Computed values

Task: estimate the PET-OMat-S (machine-learned potential) result for BaMgAu₂Zn in #22 (chemically ordered, F222).
Answer: transverse sound velocity v_t of the polycrystalline aggregate 1.290 km s⁻¹ and elastic Debye temperature θ_D 148.4 K

Q: What does HSE06+D3(BJ) give for γ-selenium(IV) oxide?
A: The calculated bandgap is 5.08 eV.